DFT results

diamond cubic Si [#227], Se_Si–O_i, charge +2, Cs symmetry
functional: DFT (r2SCAN)
average distance between the defect O and its 2 neighbouring Si atoms in a supercell of 64 lattice sites sampled at a single k-point: 1.613 angstrom
net spin magnetic moment: 0 μB

β-Si3N4 [P63/m], O on N's site next to a vacancy of N, charge 0, C1 but nearly Cs symmetry
functional: HSE06 at r2SCAN's lattice
interatomic distance d_O–Si from the defect O, averaged over 2 adjacent Si atoms: 1.653 angstrom